formula & symmetry & system & method & result \\
\hline
HfTiCu2Ge4 & P4mm & neutral Ti vacancy, 32-atom cell, from the pure elements & r²SCAN & formation energy 3.18 eV \\
monoclinic potassium tetrachloroferrate(III) & P2$_{1}$/c & (001) surface, t$_{film}$ = 9.7 Å & HSE & mean distance to the nearest neighbour 2.382 Å; distance between the film's outermost nuclei 8.844 Å; shortest distance between two atoms 2.187 Å \\